Simulation summary

Formula	Symmetry	Case	Functional	Remark	Result
S3Sb4SeTe2	-	ultrathin sheet, +2.4% uniaxial strain in its plane, at right angles to a shortest lattice vector	PBEsol	-	in-plane transverse strain -0.514 %
NaBiSe2	Imma	-	PET-OMat-S (machine-learned potential)	-	bulk modulus B0 35 GPa
Pb2SSe	No. 166	-	PBEsol	-	formation energy per atom -0.56 eV atom⁻¹
Mg3O4Zn	No. 221	-	PW91	doubtful: it includes the strain energy of another functional's geometry	E − E(Cmmm) -1.01 meV per atom